{"compound": "Ti4CN3", "space_group": "Pmmm", "method": "HSE06", "K0 [GPa]": 304}
{"compound": "K2Ti2F4BrCl3", "space_group": "I4mm, No. 107", "method": "r²SCAN", "remark": "doubtful: the run may have ended in a false, metastable or unconverged electronic or spin state", "electronic density of states near the Fermi level (within about 0.4 eV) [states/eV per atom]": 0.363, "maximum phonon frequency at Γ (simulation cell) [cm^-1]": 542.9}